First-principles data

BaTiN2 in P4/nmm by r²SCAN + spin-orbit coupling => magnitude of the valence-band spin splitting 0.00 meV, α (VB spin splitting) 0.00 eV Å, spin splitting ΔCB 0.00 meV, SOC-induced spin-splitting parameter α (conduction band) 0.00 eV Å